Simulation summary

[HSE06 hybrid DFT] CdZn4Se4Te (Imm2), at 2 GPa: lowest optical phonon at the zone centre (negative if imaginary) = 35.42 cm⁻¹
[r2SCAN meta-GGA] Gd₂Cu₂GeSn (No. 187) (remark: without LO-TO splitting): highest zone-center phonon frequency = 235 cm-1